Calculated properties

Crystal; System; Method; Remark; Molecular adsorption energy (negative if bound) [eV]
a-SiO2 with an OH site density of 4.1 sites/nm²; bis(N,N'-diisopropylacetamidinato)cobalt adsorbed, 1.45 nm² cell; optB88-vdW//r²SCAN+rVV10; "not checked against measurements; one patch of a glass that a learned potential made; the slab has a lower form"; -1.87